Compound; Space group; Method; Formation energy referenced to the P-3m1 phases of YAgSe2 and YAgTe2 [meV per atom]
YAgTeSe; No. 10; HSE06; 9.540